First-principles data

Formula, Case, Method, Remark, Result
a-InGaZnO4 (cooling rate 270 K/ps), "Ga atom (bonded to 4 O at 1.80 to 1.88 Å), no defects, quench #8", r2SCAN with semicore states, such values missed their lab check; a learned potential made the glass, ⁷¹Ga quadrupolar coupling constant C_Q -17.7 MHz
non-crystalline In–Ga–Zn oxide with [In]:[Ga]:[Zn] = 2:3:1, "Ga atom (bonded to 4 O at 1.81 to 1.91 Å), no defects, quench #1", DFT-r2SCAN, "such values missed their lab check; a learned potential made the glass; the sign means little, as η is near 1", ⁷¹Ga quadrupolar coupling constant C_Q 9.8 MHz; quadrupolar asymmetry parameter ηQ 0.99
amorphous Ga2O3, "Ga atom (bonded to 5 O; to 6 O without the defect; 3.34 Å from the defect) at interstitial H (charge +1; as a hydroxyl; nearest metals Ga at 2.4 Å, Ga at 2.5 Å, Ga at 2.8 Å, Ga at 3.3 Å and Ga at 3.3 Å)", LAK on r2SCAN geometries, such values missed their lab check; a learned potential made the glass; includes a lasting rearrangement of the glass, ⁷¹Ga quadrupolar coupling constant C_Q 20.6 MHz
non-crystalline In–Ga–Zn oxide with [In]:[Ga]:[Zn] = 1:3:2, "Ga atom (bonded to 4 O at 1.82 to 1.90 Å) (the higher in coupling of 2 such), no defects, quench #1", LAK on r2SCAN geometries, such values missed their lab check; a learned potential made the glass, ⁷¹Ga quadrupolar coupling constant C_Q 26.8 MHz
non-crystalline In–Ga–Zn oxide with [In]:[Ga]:[Zn] = 2:1:1, "Ga atom (bonded to 4 O; 2.34 Å from the defect) at interstitial H (charge -1; as a hydroxyl; nearest metals Ga at 2.3 Å, Ga at 2.4 Å, Zn at 2.6 Å, Zn at 2.6 Å and Zn at 2.6 Å)", DFT-r2SCAN, "such values missed their lab check; a learned potential made the glass; it may ionize in a larger cell; metals trap two of the electrons, and in HSE06 such forms are almost never as stable as charge +1", ⁷¹Ga quadrupolar coupling constant C_Q 20.5 MHz; quadrupolar asymmetry parameter ηQ 0.39
amorphous In-Ga-Zn oxide (In:Ga:Zn = 4:2:3), "Ga atom (bonded to 4 O at 1.80 to 1.85 Å), defect-free, quenched sample 3", r2SCAN with semicore states, such values missed their lab check; a learned potential made the glass, ⁷¹Ga quadrupolar coupling constant C_Q -8.8 MHz